Be3HgTe2S2 (Cmm2)
functional: DFT (LDA)
computed E_gap: 0.7 eV

Si6Ge5C (No. 157)
functional: DFT (PBEsol)
bulk modulus K: 95 GPa